Computed values

We ran PET-MAD-S 1.6 (machine-learned potential) on tetragonal In4AuRh (space group P4/mmm) and found that its cell volume per atom is 22.4 Å^3/atom.
We ran HISS on monoclinic Mo2NbZrSiGe (space group Pm) (m/n superlattice, m = 1, n = 1) and found that its cell volume per atom is 16.1 Å^3/atom.